## In<sub>4</sub>Mg<sub>3</sub>Zr (space group I4/mmm, tetragonal)
r2SCAN results
avg. Bader charge (Mg): 1.47 e
avg. Bader charge (Zr): 0.78 e
avg. Bader charge (In): -1.29 e